InGaZnO4 quenched into the amorphous state at 3 K ps⁻¹, O atom (bonded to 1 In, 1 Ga and 1 Zn; 3.51 Å from the defect) at an O vacancy (charge 0; the missing O was bonded to 1 In, 1 Ga and 1 Zn; nearest metals Zn at 1.5 Å, In at 1.6 Å, Ga at 2.6 Å, Ga at 3.3 Å and In at 3.7 Å); HSE06 on r2SCAN geometries (remark: such values missed their lab check; a learned potential made the glass; the sign means little, as η is near 1); C_Q(¹⁷O) 3.72 MHz
amorphous InGaZnO_x (In/Ga/Zn molar ratio 1/1/4), metal atom (of those within 4 Å) whose 1s level changes most at an O vacancy (charge +2); LAK ΔSCF on r2SCAN geometries (remark: not checked against measurements; a learned potential made the glass; some sites include a lasting rearrangement of the glass); intersite spread in the chemical shift of the In 3d photoelectron binding energy (1σ, restricted to the 6 sites where that atom is In) 0.14 eV; intersite spread in the chemical shift of the Zn 2p photoelectron binding energy (1σ, restricted to the 17 sites where that atom is Zn) 0.27 eV
zircon (ZrSiO4), complex formed by a phosphorus substitutional on silicon and an yttrium substitutional on zirconium, charge +1, spin 1/2, about Cs symmetry, nucleus: O with 1 Si at 1.69 Å, 1 Zr at 2.28 Å and 1 Y at 2.50 Å, with the most spin; PBEsol on HSE06 geometries; isotropic part of the ¹⁷O hyperfine tensor -13.1 MHz; anisotropic ¹⁷O hyperfine coupling constant b (A∥ = a + 2b) -50.8 MHz; electric quadrupole interaction constant eQV_zz/h of O-17 -4.10 MHz; N↑ − N↓ in the atom's Voronoi cell 0.346 electrons
clean Ta(110) surface, surface Ta atom (bonded to 10 Ta, and to O of the adsorbate; 0.1 Å above the adsorbate-free surface's top heavy atom; one of 2 alike) beside intact adsorbed iPrOH, adsorbate coverage of 0.81 per nm²; r2SCAN on r2SCAN+rVV10 geometries (remark: at best metastable, as a reacted form is lower); Bader effective charge of tantalum in the ground state 0.08 e; Bader atomic charge q(Ta) in the core-hole final state, hole charge counted -0.62 e